First-principles data

crystal; system; functional; remark; result
isolated Mg adatom at the B-type step (triangular microfacet) on Pt(111); -; transition-state theory on r2SCAN+rVV10 with PBEsol's prefactor; "this method missed its lab check on barriers; the slab's magnetism may be an artefact; the prefactor is assumed, and may be tenfold off"; "k_ex,down per path (T = 25 °C) 0.55 s⁻¹; k_ex,down per path (T = 100 °C) 200 s⁻¹; k_ex,down per path (T = 250 °C) 170000 s⁻¹; k_ex,down per path (T = 400 °C) 7.1e+06 s⁻¹"
gaseous CoH2F; name: fluorodihydridocobalt; binary-encounter-Bethe (BEB) theory on G0W0 levels//ωB97X-D3(BJ); "not checked against measurements; a ground state's spin is unsure; a species has a lower, rearranged form"; "total EI cross section (12 eV) 0.128 Å²; total EI cross section (15 eV) 0.651 Å²; total EI cross section (20 eV) 1.88 Å²; total EI cross section (30 eV) 3.60 Å²; total EI cross section (50 eV) 5.24 Å²; total EI cross section (70 eV) 5.87 Å²"